## FeB-type titanium monosilicide (010) (Pnma, No. 62), film 9.1 angstroms in thickness
r2SCAN results
surface energy per unit area: 2.0 J/m^2

## Pb6SSe5 (P2/m)
PBE results
formation energy from the elements: -0.6 eV per atom